Computed values

We ran Meep, on r²SCAN with the gap of HSE06 on TlBiTiSnO6 (R3m) and found that its efficiency of a flat lens's zone at 633 nm is 52 %.
We ran Meep, on r²SCAN with the gap of HSE06 on orthorhombic LiGaWMo₂O₈ (#36) and found that its efficiency of a flat lens's zone at 633 nm is 62 %.
We ran Meep, on r²SCAN with the gap of HSE06 on monoclinic Ti₃SnO₇ (titanium tin oxide) (#11) and found that its efficiency of a flat lens's zone at 633 nm is 59 %.
When hexagonal Mg₃Al₄C₄S (#194) is calculated with Meep, on r²SCAN with the gap of HSE06, the efficiency of a flat lens's zone at 633 nm is 67 %.
We ran Meep, on r²SCAN with the gap of HSE06 on orthorhombic La₁₃Bi₁₁O₂₄Se₁₂ (#38) and found that its efficiency of a flat lens's zone at 633 nm is 71 %.
We ran Meep, on r²SCAN with the gap of HSE06 on monoclinic Tl₈YBi₇O₁₆ (thallium yttrium bismuth oxide) (#3) and found that its efficiency of a flat lens's zone at 633 nm is 54 %.
We ran Meep, on r²SCAN+rVV10 with the gap of HSE06 on Hg3ZnAu8O16 (P-4m2) and found that its efficiency of a flat lens's zone at 633 nm is 59 %.
We ran Meep, on r²SCAN with the gap of HSE06 on half-Heusler LiMgP and found that its efficiency of a flat lens's zone at 633 nm is 69 %.